r2SCAN+rVV10 run on orthorhombic BaZn2Sb2 in Pnma, orthorhombic finished: mass density = 6.20 g/cc, E_hull (compound itself excluded from the hull) = -58 meV atom⁻¹, cohesion energy = 2.90 eV atom⁻¹
r2SCAN+U run on orthorhombic FeScO3 in Pnma, orthorhombic finished: modulus of elasticity in shear = 90 GPa, Young's modulus = 235 GPa
r2SCAN+D4 run on tetragonal PNH4 in P41, tetragonal finished: magnetization M = 0.0 μ_B/atom
r2SCAN run on orthorhombic MnCrS2Cl in Pnma, orthorhombic finished: formation energy per atom = -1.2 eV atom⁻¹
HSE06+D3 run on alpha-mercury sulfide finished: calculated Eg = 2.1 eV [measured: band gap 2.1 eV (red HgS)]
r2SCANh run on trigonal potassium tellurite in P-3, trigonal finished: calculated minimum direct band gap = 4.89 eV, mass density = 3.51 g/cc, E_hull (compound itself excluded from the hull) = -103 meV atom⁻¹
r2SCAN+rVV10 run on monoclinic Rb2MnI4 in P21/m, monoclinic finished: formation energy per atom = -1.3 eV atom⁻¹
HSE06 run on trigonal SrLu2O2F4 in P-3m1, trigonal finished: calculated minimum direct band gap = 6.92 eV
r2SCAN run on monoclinic CaBe3O4 in C2, monoclinic finished: magnetization M = 0.0 μ_B/atom
HSE06 run on tetragonal Tl2PbBr4 in I-42d, tetragonal finished: calculated Eg = 2.7 eV
r2SCAN+U run on CoVO3 in P-1 finished: minimum of the donor d character at the valence band edge and the acceptor d character at the conduction band edge = 9 %
r2SCAN+rVV10 run on K2Se in P42/mnm finished: magnetization M = 0.0 μ_B/atom
HSE06 run on trigonal Cs2ThCl6 in P-3m1, trigonal finished: calculated Eg = 6.4 eV
r2SCAN+rVV10 run on Tl3CdF5 in P4/nmm finished: mass density = 8.08 g/cc, E_hull (compound itself excluded from the hull) = 26 meV atom⁻¹, cohesion energy = 3.50 eV atom⁻¹
r2SCAN+U run on monoclinic La2CrVO6 in P21/c, monoclinic finished: formation energy per atom = -3.2 eV atom⁻¹
r2SCAN run on monoclinic CaGeIrO5 in C2/c, monoclinic finished: max. atomic moment = 0.22 μ_B, saturation magnetisation μ_0M_s = 0.00 T, magnetic energy difference ΔE = E_other − EFM (lowest-energy other order) = -14 meV per magnetic atom
r2SCAN run on triclinic Li4WO5 in P-1, triclinic finished: compression modulus = 94 GPa
r2SCAN run on Li2MnOS in I212121 finished: volume = 12 Å³/atom
the learned potential PET-OMATPES, at its own relaxed structure and not DFT's run on Cs2Mn3Au12Pb2 in R-3m finished: volume after relaxation with a machine-learning potential only = 21.86 Å³/atom, formation energy E_f from a purely MLIP-based relaxation = -0.161 eV atom⁻¹, energy above the convex hull after relaxation with a machine-learned potential alone = 149 meV atom⁻¹
r2SCAN+U run on Fe3GeO6 in C2 finished: formation energy per atom = -1.7 eV atom⁻¹
r2SCAN+rVV10 run on monoclinic Zr2IBr3 in Pm, monoclinic finished: mass density = 5.57 g/cc, E_hull (compound itself excluded from the hull) = 25 meV atom⁻¹, cohesion energy = 4.35 eV atom⁻¹
r2SCAN run on rhombohedral lithium hexafluoroarsenate in R-3m, rhombohedral finished: formation energy per atom = -2.5 eV atom⁻¹
optB86b-vdW run on Na2AgBr3 in P4/nmm finished: volume = 27 Å³/atom
r2SCAN run on orthorhombic lithium metaarsenite in Pca21, orthorhombic finished: magnetization M = 0.0 μ_B/atom